Computed values

[DFT (r2SCAN)] HgCdIn4Se8 [F-43m]: compression modulus = 60 GPa